formula, symmetry, case, method, remark, result, observed
the gas-phase reaction Al(N(CH3)2)2F → AlH(N(CH3)2)F + CH3NCH2, -, -, ωB97M(2)//PBE0-D3(BJ), not checked against measurements, 298 K enthalpy of reaction 163.0 kJ/mol, -
"wz-Al0.67Sc0.33N with Hf and compensating vacancies on 18.8% and 6.25% of the cation lattice sites, respectively", -, "σ = 0, monodomain, single SQS configuration, Al20Sc16Hf9N48", HSE06, not checked against measurements, "piezoelectric constant e33 5.41 C/m²; piezoelectric constant e31 -0.93 C/m²; piezoelectric constant e15 -0.03 C/m²; piezoelectric modulus e31,f of a laterally clamped film -6.91 C/m²", -
a-SiO2 slab with 4.1 surface OH per nm², -, "bis(diethylamino)silane adsorbed, 1.45 nm² surface unit cell, gas-phase pressure of 10 Pa", transition-state theory on rev-vdW-DF2//r2SCAN+rVV10, not checked against measurements; one patch of a glass that a learned potential made; the reference surface relaxed to a lower form; the slab has a lower form, "log10(equilibrium coverage) of the molecularly adsorbed species at 250 °C, as a fraction of sites and with reactions neglected -5.5", -
the gas-phase dissociative electron attachment e⁻ + AsH2(SH) → AsH(SH) + H⁻, -, -, ωB97M-V//ωB97X-D3(BJ), not checked against measurements, thermodynamic threshold (T = 0 K) 2.10 eV, -
the gas-phase dissociative electron attachment e⁻ + HNC → CN⁻ + H, -, parent molecule: hydrogen isocyanide, CCSD(T)//ωB97X-D3(BJ), not checked against measurements, thermodynamic threshold (T = 0 K) 0.90 eV, -
rutile SnO2, P42/mnm, "K on Sn's site, with the pure elements as reservoirs", HSE06, not checked against measurements, defect formation energy at the valence band maximum (q = -3) 14.29 eV, -
InGaZnO4 (amorphous), -, "O atom (bonded to 3 In at 2.07 to 2.18 Å), quenched sample no. 2, free of defects", LAK on r2SCAN geometries, such values missed their lab check; a learned potential made the glass, electric quadrupole coupling constant C_Q of the O-17 nucleus 5.69 MHz, -
O-deficient monoclinic Hf0.75Zr0.25O2 (P21/c) with 6.25% of O sites vacant and uncompensated, -, "unstressed, disorder represented by a single Hf24Zr8O60 quasirandom cell", r2SCAN+rVV10, -, mean net Bader charge of Hf 2.66 e; mean net Bader charge of Zr 2.23 e; mean net Bader charge of O -1.36 e, -
Si dangling bond (backed by two Si and one Ge) with added H near the interface of HfO2/SiO2 on Si0.75Ge0.25(001) strained to Si, -, "interface 1 (upper (001) face of Si0.75Ge0.25 under SiO2), 0.5 Å into Si0.75Ge0.25", r²SCAN, one site in one model; this method missed its lab check, "d(Si-H), q = 0 1.492 Å; harmonic Si-H stretch frequency at charge 0 2162 cm⁻¹; anharmonic Si-H stretch wavenumber, charge state 0 2092 cm⁻¹; harmonic Si–D stretching frequency, charge state 0 1556 cm⁻¹; anharmonic ν(Si-D), q = 0 1519 cm⁻¹", -
NbCl4, C2/m, -, RPBE//rev-vdW-DF2, not checked against measurements, formation energy -1.2 eV/atom, "formation enthalpy -694.5 kJ/mol, or -1.44 eV/atom (298 K)"
CHCHCHCH(C)O + O → CHCCHCH(C)O + OH reaction with all species adsorbed on Mo(111), -, -, harmonic transition-state theory on rev-vdW-DF2, this method missed its lab check on barriers, "log10 of the forward rate constant in site⁻¹ s⁻¹ at 200 °C and unit coverages -3.0; log10 of the forward rate constant in site⁻¹ s⁻¹ at 300 °C and unit coverages -0.1; log10 of the forward rate constant in site⁻¹ s⁻¹ at 400 °C and unit coverages 1.9; 300 °C reverse rate constant per site at unit coverages, log10(k/s⁻¹) 4.7", -
gas-phase electron-impact dissociative ionization Al(SiH3)3 + e⁻ → SiH3⁺ + Al(SiH3)2 + 2e⁻, -, -, ωB97M-V//ωB97X-D3(BJ), not checked against measurements, thermodynamic threshold (T = 0 K) 10.87 eV, -